First-principles data

PET-OMAD-S (machine-learned potential) predicts that rhombohedral In$_5$N$_2$As$_3$ (space group R3m) ([0001] axis strained uniaxially by +1.6%) has a volume of 22.9 Å³/atom. PBE gives Mo2SiGe3 (space group Pm) a volume of 15.6 Å³/atom.